Calculated properties

Crystal	System	Functional	Remark	Result
hydroxylated MgO(111), with 13.1 bridging OH per nm²	reaction O-H* + Ti(NMe2)4 → O-Ti(NMe2)3* + HNMe2 (first ligand exchange), 0.91 nm² cell	r2SCAN+rVV10	-	length of the new Ti-O bond in the product 1.78 Å
α-cristobalite SiO2(101) at a hydroxyl coverage of 4.9 nm⁻² (one OH per silanol Si)	reaction Mg-O-H* + Ti(OMe)4 → Mg-O-Ti(OMe)3* + MeOH (next cycle's ligand exchange; following O-H* + MgCp2 → O-Mg(C5H5)* + CpH and then O-Mg(C5H5)* + H2O → O-Mg(OH)* + CpH; the grafted Mg is bonded to two O and one OH of the surface), simulation cell of area 1.63 nm²	r2SCAN+rVV10	the starting surface has a lower form	length of the new Ti-O bond in the product 1.72 Å
hydroxylated m-ZrO2(001) (7.5 bridging OH nm⁻²)	reaction O-TiCl3* + H2O → O-TiCl2(OH)* + HCl (co-reactant's ligand exchange; following O-H* + TiCl4 → O-TiCl3* + HCl; the grafted Ti is bonded to two O and one OH of the surface), simulation cell of area 1.07 nm²	r2SCAN+rVV10	-	length of the new Ti-O bond in the product 2.01 Å; length of the new H-O bond in the product 0.96 Å